Calculated properties

Compound  Case  Functional  Remark  O 1s BE shift (initial state only) vs. mean O BE of the defect-free film [eV]  O 1s binding energy shift in the initial-state approximation, relative to the same atom without the defect [eV]
amorphous In-Ga oxide (In:Ga = 1:1)  O atom (bonded to 1 In and 2 Ga; 3.13 Å from the defect) at an O vacancy (charge 0; the missing O was bonded to 1 In and 2 Ga; nearest metals In at 1.5 Å, Ga at 1.8 Å, Ga at 2.5 Å, Ga at 3.0 Å and Ga at 3.6 Å)  r2SCAN  not checked against measurements; a learned potential made the glass; with the core hole its sign may differ  0.69  0.25
amorphous In-Zn oxide (In:Zn = 2:1)  O atom (bonded to 2 In and 2 Zn; 3.24 Å from the defect) at an O vacancy (charge 0; the missing O was bonded to 3 In; nearest metals In at 1.9 Å, In at 2.0 Å, In at 2.5 Å, Zn at 3.0 Å and Zn at 3.1 Å)  r2SCAN  not checked against measurements; a learned potential made the glass; with the core hole its sign may differ  -0.07  -0.15
amorphous indium-gallium oxide (1:5 In:Ga)  O atom (bonded to 1 In and 2 Ga; 4.00 Å from the defect) at an O vacancy (charge 0; the missing O was bonded to 3 Ga; nearest metals Ga at 1.4 Å, Ga at 1.7 Å, Ga at 2.1 Å, Ga at 3.1 Å and Ga at 3.6 Å)  r2SCAN  not checked against measurements; a learned potential made the glass; with the core hole its sign may differ  -0.33  0.10
amorphous gallium-zinc oxide (1:1 Ga:Zn)  O atom (bonded to 1 Ga and 3 Zn; 3.15 Å from the defect) at interstitial H (charge +1; as a hydroxyl; nearest metals Zn at 2.3 Å, Zn at 2.3 Å, Ga at 2.4 Å, Zn at 2.5 Å and Ga at 3.0 Å)  r2SCAN  not checked against measurements; a learned potential made the glass; without the cell's charged background, about 0.2 eV higher per unit of positive charge; with the core hole its sign may differ  0.58  0.27
amorphous In-Ga-Zn-O (In:Ga:Zn = 1:2:1)  O atom (bonded to 2 In, 1 Ga and 1 Zn; 3.49 Å from the defect) at interstitial H (charge -1; as a hydroxyl; nearest metals In at 2.5 Å, Zn at 2.6 Å, In at 2.7 Å, In at 2.7 Å and Zn at 2.8 Å)  r2SCAN  not checked against measurements; a learned potential made the glass; it may ionize in a larger cell; metals trap two of the electrons, and in HSE06 such forms are almost never as stable as charge +1; includes a lasting rearrangement of the glass; without the cell's charged background, about 0.2 eV higher per unit of positive charge; with the core hole its sign may differ  -0.05  0.38
amorphous In-Ga-Zn oxide (In:Ga:Zn = 1:3:2)  O atom (bonded to 1 In and 2 Zn; 2.23 Å from the defect) at interstitial H (charge -1; as a hydroxyl; nearest metals Ga at 2.4 Å, Ga at 2.7 Å, Ga at 2.7 Å, Zn at 2.7 Å and Zn at 2.7 Å)  r2SCAN  not checked against measurements; a learned potential made the glass; metals trap two of the electrons, and in HSE06 such forms are almost never as stable as charge +1; includes a lasting rearrangement of the glass; without the cell's charged background, about 0.2 eV higher per unit of positive charge; with the core hole its sign may differ  -0.05  0.20
InGaZnO4 quenched into the amorphous state at 3 K ps⁻¹  O atom (bonded to 1 In, 1 Ga and 1 Zn; 3.54 Å from the defect) at interstitial H (charge -1; as H on metal; nearest metals Ga at 1.8 Å, In at 1.9 Å, Ga at 2.6 Å, In at 2.8 Å and Zn at 3.5 Å)  r2SCAN  not checked against measurements; a learned potential made the glass; usually not the lowest form at this charge; includes a lasting rearrangement of the glass; without the cell's charged background, about 0.2 eV higher per unit of positive charge; with the core hole its sign may differ  -0.06  0.13
amorphous In-Ga-Zn-O (In:Ga:Zn = 1:4:1)  O atom (bonded to 1 In and 2 Ga; 2.46 Å from the defect) at an O vacancy holding one H (charge -1; as H on metal; the missing O was bonded to 1 In and 2 Ga; nearest metals In at 1.8 Å, Ga at 1.8 Å, Ga at 2.4 Å, Ga at 3.2 Å and Ga at 3.3 Å)  r2SCAN  not checked against measurements; a learned potential made the glass; metals trap two of the electrons, and in HSE06 such forms are almost never as stable as charge +1; without the cell's charged background, about 0.2 eV higher per unit of positive charge; with the core hole its sign may differ  -1.05  -0.23
amorphous In-Ga-Zn-O (In:Ga:Zn = 3:2:1)  O atom (of a hydroxyl; neighbours Ga at 1.93 Å (which has 5 O), In at 2.23 Å (6 O); H at 0.987 Å; 0.99 Å from the defect) at interstitial H (charge +1; as a hydroxyl; nearest metals Ga at 2.4 Å, In at 2.6 Å, Ga at 2.7 Å, Ga at 3.1 Å and Ga at 3.2 Å)  r2SCAN  not checked against measurements; a learned potential made the glass; includes a lasting rearrangement of the glass; without the cell's charged background, about 0.2 eV higher per unit of positive charge; with the core hole its sign may differ  0.67  0.94
amorphous Ga-Zn oxide (Ga:Zn = 1:5)  O atom (neighbours Zn at 1.87 Å (which has 3 O), Zn at 1.89 Å (4 O), Zn at 1.89 Å (4 O), Zn at 2.20 Å (5 O); 3.66 Å from the defect) at an O vacancy (charge +2; the missing O was bonded to 4 Zn; nearest metals Zn at 2.3 Å, Zn at 2.4 Å, Zn at 2.6 Å, Zn at 3.3 Å and Zn at 3.4 Å)  r2SCAN  not checked against measurements; a learned potential made the glass; without the cell's charged background, about 0.2 eV higher per unit of positive charge; with the core hole its sign may differ  0.53  0.58
amorphous In-Ga oxide (In:Ga = 3:1)  O atom (bonded to 4 In; 2.74 Å from the defect) at an O vacancy holding two H (charge 0; as two H on metals; the missing O was bonded to 3 In and 1 Ga; nearest metals In at 2.1 Å, Ga at 2.2 Å, In at 2.3 Å, In at 2.4 Å and In at 3.3 Å)  r2SCAN  not checked against measurements; a learned potential made the glass; with the core hole its sign may differ  0.11  -0.25
amorphous In-Ga-Zn oxide (In:Ga:Zn = 1:3:6)  O atom (of a hydroxyl; neighbours Ga at 1.92 Å (which has 3 O), Zn at 2.09 Å (4 O), Zn at 2.11 Å (4 O); H at 0.984 Å; 0.98 Å from the defect) at an O vacancy holding two H (charge +2; as one H on metal and a hydroxyl; the missing O was bonded to 1 Ga and 3 Zn; nearest metals Ga at 1.6 Å, Zn at 2.1 Å, Zn at 2.1 Å, Zn at 2.6 Å and In at 3.4 Å)  r2SCAN  not checked against measurements; a learned potential made the glass; without the cell's charged background, about 0.2 eV higher per unit of positive charge; with the core hole its sign may differ  1.43  1.62
amorphous Ga2O3  O atom (bonded to 3 Ga; 3.60 Å from the defect) at interstitial H (charge +1; as a hydroxyl; nearest metals Ga at 2.4 Å, Ga at 2.5 Å, Ga at 2.5 Å, Ga at 2.6 Å and Ga at 3.0 Å)  r2SCAN  not checked against measurements; a learned potential made the glass; without the cell's charged background, about 0.2 eV higher per unit of positive charge; with the core hole its sign may differ  -0.21  0.27
amorphous gallium-zinc oxide (2:1 Ga:Zn)  O atom (bonded to 2 Ga and 1 Zn; 3.21 Å from the defect) at an O vacancy (charge 0; the missing O was bonded to 2 Ga and 1 Zn; nearest metals Ga at 1.4 Å, Ga at 1.6 Å, Zn at 2.4 Å, Ga at 3.1 Å and Ga at 3.3 Å)  r2SCAN  not checked against measurements; a learned potential made the glass; with the core hole its sign may differ  -0.23  -0.35
amorphous indium-zinc oxide (1:5 In:Zn)  O atom (bonded to 1 In and 3 Zn; 2.69 Å from the defect) at an O vacancy holding one H (charge -1; as H on metal; the missing O was bonded to 2 In and 1 Zn; nearest metals In at 1.7 Å, Zn at 1.8 Å, In at 2.6 Å, Zn at 2.8 Å and In at 3.0 Å)  r2SCAN  not checked against measurements; a learned potential made the glass; it may ionize in a larger cell; metals trap two of the electrons, and in HSE06 such forms are almost never as stable as charge +1; without the cell's charged background, about 0.2 eV higher per unit of positive charge; with the core hole its sign may differ  -0.06  -0.34
amorphous gallium-zinc oxide (1:2 Ga:Zn)  O atom (bonded to 2 Ga and 1 Zn; 3.79 Å from the defect) at interstitial H (charge +1; as a hydroxyl; nearest metals Zn at 2.3 Å, Zn at 2.4 Å, Ga at 2.6 Å, Zn at 2.7 Å and Zn at 3.1 Å)  r2SCAN  not checked against measurements; a learned potential made the glass; includes a lasting rearrangement of the glass; without the cell's charged background, about 0.2 eV higher per unit of positive charge; with the core hole its sign may differ  -0.09  0.04
amorphous In-Ga-Zn oxide (In:Ga:Zn = 1:1:4)  O atom (bonded to 1 In, 1 Ga and 2 Zn; 3.67 Å from the defect) at an O vacancy holding one H (charge +1; as H on metal; the missing O was bonded to 1 Ga and 2 Zn; nearest metals Ga at 1.8 Å, Zn at 2.1 Å, Zn at 2.8 Å, Zn at 3.2 Å and Zn at 3.3 Å)  r2SCAN  not checked against measurements; a learned potential made the glass; without the cell's charged background, about 0.2 eV higher per unit of positive charge; with the core hole its sign may differ  -0.03  0.06
amorphous indium-gallium oxide (1:2 In:Ga)  O atom (bonded to 2 In and 1 Ga; 3.76 Å from the defect) (the higher in shift of 2 such) at interstitial H (charge +1; as a hydroxyl; nearest metals Ga at 2.2 Å, Ga at 2.4 Å, Ga at 2.5 Å, In at 2.9 Å and Ga at 3.3 Å)  r2SCAN  not checked against measurements; a learned potential made the glass; without the cell's charged background, about 0.2 eV higher per unit of positive charge; with the core hole its sign may differ  -0.08  0.25
amorphous In-Ga-Zn-O (In:Ga:Zn = 3:1:1)  O atom (bonded to 1 Ga and 2 Zn; 3.15 Å from the defect) at an O vacancy holding one H (charge -1; as H on metal; the missing O was bonded to 2 In and 2 Zn; nearest metals Zn at 1.8 Å, Zn at 1.9 Å, In at 2.1 Å, In at 2.6 Å and Zn at 3.7 Å)  r2SCAN  not checked against measurements; a learned potential made the glass; it may ionize in a larger cell; metals trap two of the electrons, and in HSE06 such forms are almost never as stable as charge +1; without the cell's charged background, about 0.2 eV higher per unit of positive charge; with the core hole its sign may differ  -0.14  0.23
amorphous In-Ga-Zn-O (In:Ga:Zn = 2:1:3)  O atom (bonded to 1 In, 1 Ga and 1 Zn; 2.68 Å from the defect) at interstitial H (charge +1; as a hydroxyl; nearest metals Zn at 2.3 Å, Ga at 2.5 Å, Ga at 2.6 Å, In at 2.6 Å and In at 2.9 Å)  r2SCAN  not checked against measurements; a learned potential made the glass; without the cell's charged background, about 0.2 eV higher per unit of positive charge; with the core hole its sign may differ  0.00  0.09
amorphous In-Ga-Zn-O (In:Ga:Zn = 1:1:2)  O atom (bonded to 1 In and 1 Ga; to 2 In and 1 Ga without the defect; 1.67 Å from the defect) at interstitial H (charge -1; as a hydroxyl; nearest metals Ga at 2.3 Å, Zn at 2.4 Å, In at 3.0 Å, Ga at 3.1 Å and In at 3.1 Å)  r2SCAN  not checked against measurements; a learned potential made the glass; it may ionize in a larger cell; metals trap two of the electrons, and in HSE06 such forms are almost never as stable as charge +1; without the cell's charged background, about 0.2 eV higher per unit of positive charge; with the core hole its sign may differ  -0.57  -0.63
amorphous indium-gallium oxide (2:1 In:Ga)  O atom (bonded to 1 In and 2 Ga; 2.49 Å from the defect) at interstitial H (charge -1; as H on metal; nearest metals In at 1.8 Å, Ga at 2.5 Å, Ga at 2.8 Å, Ga at 2.9 Å and Ga at 3.0 Å)  r2SCAN  not checked against measurements; a learned potential made the glass; usually not the lowest form at this charge; includes a lasting rearrangement of the glass; without the cell's charged background, about 0.2 eV higher per unit of positive charge; with the core hole its sign may differ  -0.14  0.51
amorphous In-Ga-Zn-O (In:Ga:Zn = 2:3:1)  O atom (bonded to 3 In and 1 Ga; 2.91 Å from the defect) at an O vacancy (charge 0; the missing O was bonded to 1 In and 2 Ga; nearest metals In at 1.6 Å, Ga at 1.8 Å, Ga at 2.1 Å, In at 2.9 Å and In at 3.6 Å)  r2SCAN  not checked against measurements; a learned potential made the glass; with the core hole its sign may differ  -0.17  -0.18
amorphous In2O3  O atom (neighbours In at 2.00 Å (which has 4 O), In at 2.13 Å (6 O), In at 2.14 Å (6 O); 2.74 Å from the defect) at an O vacancy (charge +2; the missing O was bonded to 4 In; nearest metals In at 2.3 Å, In at 2.5 Å, In at 2.5 Å, In at 2.7 Å and In at 3.7 Å)  r2SCAN  not checked against measurements; a learned potential made the glass; without the cell's charged background, about 0.2 eV higher per unit of positive charge; with the core hole its sign may differ  0.31  0.59
amorphous gallium-zinc oxide (5:1 Ga:Zn)  O atom (bonded to 3 Ga; 3.12 Å from the defect) at an O vacancy with one H 2.8 Å away (charge -1; as H on metal; the missing O was bonded to 3 Ga; the metals nearest to the vacant site are Ga at 1.5 Å, Ga at 1.6 Å, Ga at 2.3 Å, Ga at 2.9 Å and Ga at 3.1 Å)  r2SCAN  not checked against measurements; a learned potential made the glass; metals trap two of the electrons; without the cell's charged background, about 0.2 eV higher per unit of positive charge; with the core hole its sign may differ  -0.84  -0.13